MnIn₂SbSe₆ in C2/c, monoclinic by r2SCAN+rVV10 → shortest Mn–Se bond length 2.55 angstrom, shortest In–Se bond length 2.57 angstrom, shortest Sb–Se bond length 2.76 angstrom
SrIn₄Ge₂ in Cmmm, orthorhombic by DFT-r2SCAN → minimum Ge–Ge interatomic distance 2.47 angstrom, shortest In–Ge bond length 2.97 angstrom, shortest Sr–Ge bond length 3.43 angstrom
Rb₂K₂SI₂ in I4/mmm, tetragonal by r2SCAN+rVV10 → shortest K–S bond length 2.92 angstrom, shortest Rb–S bond length 3.11 angstrom, shortest Rb–I bond length 3.65 angstrom
Y₂AuZn₄Al₃ in P4̄m2, tetragonal by DFT-r2SCAN → shortest Zn–Al bond length 2.41 angstrom, shortest Au–Zn bond length 2.58 angstrom, shortest Y–Zn bond length 3.16 angstrom
WC-type molybdenum phosphide by DFT-r2SCAN → shortest Mo–P bond length 2.45 angstrom
Mg₃₀CrTiO₃₂ in P4/mmm, tetragonal by r2SCAN+U → shortest Mg–O bond length 1.99 angstrom, shortest Cr–O bond length 2.10 angstrom, shortest Ti–O bond length 2.17 angstrom
Fe3Am(BO3)4 in C2 by r2SCAN+U → shortest B–O bond length 1.36 angstrom, shortest Fe–O bond length 1.95 angstrom, shortest Am–O bond length 2.36 angstrom
NaPaBrCl₄ in C2/m, monoclinic by r2SCAN+rVV10 → shortest Pa–Cl bond length 2.59 angstrom, shortest Na–Cl bond length 2.70 angstrom, shortest Pa–Br bond length 2.90 angstrom
YNi₄Al₈ in I4/mmm, tetragonal by DFT-r2SCAN → shortest Ni–Al bond length 2.49 angstrom, shortest Y–Al bond length 2.94 angstrom
ScIn₂CrS₆ in R3, rhombohedral by DFT-r2SCAN → shortest Cr–S bond length 2.43 angstrom, shortest In–S bond length 2.55 angstrom, shortest Sc–S bond length 2.56 angstrom
NiCo₃Cr₈S₁₆ in R3m, rhombohedral by DFT-r2SCAN → shortest Ni–S bond length 2.26 angstrom, shortest Co–S bond length 2.28 angstrom, shortest Cr–S bond length 2.39 angstrom
Na₂Sr₃NpO₆ in C2/m, monoclinic by r2SCAN+U → shortest Np–O bond length 2.28 angstrom, shortest Sr–O bond length 2.46 angstrom, shortest Na–O bond length 2.54 angstrom